{"compound": "Pb3SrTa2Se9", "space_group": "P-3m1", "method": "PBEsol", "remark": "doubtful: the gap is so narrow that the bands may be crossed or inverted", "calculated Eg (direct) [eV]": 0.054}